Calculated properties

With DFT (r2SCAN), we obtain for Mo4Co2C (space group Fd-3m) a volume per atom of 12.7 Å³ per atom.
With DFT (r2SCAN), we obtain for ZnMoO<sub>4</sub> (zinc molybdenum oxide) (space group P2/c) a lowest E<sub>f</sub> (antisite pair) of 3.27 eV.